First-principles data

| compound | space group | functional | average volume per atom [Å^3/atom] |
|---|---|---|---|
| monoclinic Ag₂ScGaSe₂Te₂ | C2 | r²SCAN+D3(BJ)-ATM | 29 |